Simulation summary

Within r²SCAN+rVV10, the hydrogen interstitial (H_i) in the vicinity of the monolayer WS₂/a-HfO₂ interface (5.6 Å into the amorphous HfO2 from interface 2, bonded to 1 O at charge +1, bonded to 3 Hf at charge -1) (remark: one site in one model; shallow levels aren't counted; its depth differs with its charge) is found to have a most stable charge state from VBM to CBM of ML WS₂ of 1 e.